Crystal & Space group & Case & Theory & Formation energy [eV/atom] \\
\hline
cesium zinc silicide (Cs$_{2}$ZnSi) & Cmcm & - & PET-MAD-S 1.6 (machine-learned potential) & -0.1 \\
SrBiSe2F & P4/nmm & sheet, 1 layer & r2SCAN+D3(BJ) & -1.9 \\